{"formula": "low-density a-InGaZnO4 (ρ = 5.53 g/cm³)", "case": "Ga atom (bonded to 4 O; 2.80 Å from the defect) at interstitial H (charge +1; as a hydroxyl; nearest metals In at 2.6 Å, In at 2.6 Å, In at 2.7 Å, Ga at 2.8 Å and Ga at 2.8 Å)", "xc": "r²SCAN", "remark": "such values missed their lab check; a learned potential made the glass; includes a lasting rearrangement of the glass", "⁷¹Ga NMR quadrupolar coupling parameter C_Q [MHz]": -14.9, "asymmetry ηQ of the quadrupole coupling tensor": 0.31}